- Ba2MgTaO6 (Fm-3m), (100) surface: r2SCAN+rVV10 surface energy 1.22 J/m²
- KBiO2 (C2/c), (010) surface: r2SCAN+rVV10 surface energy 0.33 J/m²
- NiZnAl4 (P4/mmm), (102) surface, without spin polarization: DFT-r2SCAN surface energy 1.04 J/m²
- nitryl fluoride (NO2F) (Cmcm), (310) surface: r2SCAN+rVV10 surface energy 0.09 J/m²
- LaIrO3 (Pnma), (210) surface: DFT-r2SCAN surface energy 1.45 J/m²
- ordered MgSe0.5S0.5 (R-3m), (10-14) surface: r2SCAN+rVV10 surface energy 0.73 J/m²
- K2Na2ZnAs2 (R-3m), (0001) surface: r2SCAN+rVV10 surface energy 0.29 J/m²
- CuZn2AlS4 (I-4), (110) surface: DFT-r2SCAN (remark: may be polar) surface energy 0.71 J/m²
- Cu2Hg3Ga2S2Cl6 (P-1), (10-1) surface: DFT-r2SCAN surface energy 0.08 J/m²
- KYTe2 (R-3m), (10-14) surface: DFT-r2SCAN surface energy 0.31 J/m²
- Gd2Fe3Ni7 (P2/m), (10-1) surface: DFT-r2SCAN surface energy 1.92 J/m²
- Ga3OCl5 (P-1), (21-1) surface: r2SCAN+rVV10 (remark: perhaps lowered by a distortion) surface energy 0.15 J/m²
- SrSc3Te6 (C2/m), (10-1) surface: DFT-PBEsol surface energy 0.40 J/m²
- TlHg3Cd3GeSb3Se12 (R3), (01-12) surface: r2SCAN+rVV10 surface energy 0.50 J/m²
- BaTaVO6 (Pmc21), (012) surface: r2SCAN+rVV10 (remark: may be polar) surface energy 0.95 J/m²
- Hf3Te4 (P63/m), (21-31) surface: r2SCAN+rVV10 surface energy 0.83 J/m²